Pb2ZrTiO6 [#25], +1.5% (001) biaxial strain | PBEsol (remark: doubtful: the cells may differ in a second way, such as a distortion that only some of them made, so their differences needn't come from the stated change) | mh* (harmonic average over directions): 0.541 mₑ | energy relative to the unstrained structure: 0.322 meV per atom
Zr3TiO6Se2 [#6] | r2SCAN | heat of formation: -3.0 eV per atom
MgZn3O4 [#156], at 6 GPa | PBEsol | mh* (harmonic average over directions): 0.713 mₑ
GeHfCSn [#160] | PBEsol | electronic DOS in a window of about ±0.2 eV centered on the Fermi energy: 0.382 states/eV per atom
cubic BaTiO3 | PBE | B0: 163 GPa [observed: bulk modulus 200 GPa (cubic perovskite)]
NiPd2In [#216] | PBEsol | average volume per atom: 15 A^3/atom
HfS2, atomically thin sheet | HSE06 | theoretical bandgap energy: 2.1 eV
CuCa2GaSe4 [#121] | PET-OMat-S (machine-learned potential) | average volume per atom: 29 A^3/atom
HfSiO4 [#3] | LDA | theoretical smallest valence-to-conduction band gap at the same k-point: 4.564 eV
KScCo2O6 [P4/mmm] | PBEsol | electronic DOS in a window of about ±0.2 eV centered on the Fermi energy: 0.486 states/eV per atom | spin polarization P close to the Fermi level: -18.38 % | largest on-site spin moment: 0.954 μB
Cd2BiAsS6 [P-31m], P-31m order with 33% unlike pairs | LDA (remark: doubtful: it includes the strain energy of another functional's geometry) | heat of formation: -0.3 eV per atom
CaH2 [#225], at 3 GPa | PBEsol (remark: without LO-TO splitting) | highest-frequency Γ mode without LO–TO splitting: 990 cm^-1